First-principles data

| Crystal | Symmetry | System | Theory | Remark | ΔEf [eV per atom] |
|---|---|---|---|---|---|
| Hf2Pt3S7Se3 | Cm | 2D sheet, 1-layer | r2SCAN+rVV10 | doubtful: it includes the strain energy of another functional's geometry | -0.87 |
| Ba2CaS3 | Immm | - | PET-MAD-S 1.6 (machine-learned potential) | - | -2.43 |
| Fe3RuCoNi2 | Amm2 | - | r2SCAN | - | 0.01 |
| BaCu2O2 | I41/amd | - | PBEsol | - | -1.40 |
| YFeGe2 | R-3m | - | PBEsol | not the ground state | -0.56 |
| Mn5Fe5Ga2 | C2/m | - | r2SCAN | doubtful: it includes the strain energy of another functional's geometry | 0.25 |
| HfSnS4 | C2/c | - | LDA | doubtful: it includes the strain energy of another functional's geometry | -1.04 |
| CdHg2SSe2 | Cmc21 | - | PBEsol | - | -0.33 |
| Zr3NbN3 | Cmcm | - | r2SCAN | - | -1.60 |
| Cs4Co2Se3SF2 | Cm | - | r2SCAN+rVV10 | doubtful: it includes the strain energy of another functional's geometry | -1.40 |
| VSnSSe3 | Pm | 2D sheet, 1-layer | SevenNet-l3i5 (machine-learned potential) | doubtful: it includes the strain energy of another functional's geometry | -0.48 |
| Fe2Co3Pd | P3m1 | - | PBEsol | - | 0.11 |